{"compound": "α-cristobalite SiO2(101) with a single-silanol density of 4.9 nm⁻²", "system": "band of the O-H stretch of hydrogen-bonded OH bonded to Si (one mode per cell) at the reacting site before the step O-HfCl3* + NH3 → O-HfCl2(NH2)* + HCl (earlier: HfCl4 binds at O-H and loses Cl as HCl), cell area 1.6 nm²", "method": "r2SCAN+rVV10", "mean length of the stretching bonds [Å]": 0.969, "Cartesian force constant between the bond's two atoms (along the bond) [eV/Å²]": 45.3, "hydrogen-bond length from H to Cl [Å]": 2.26}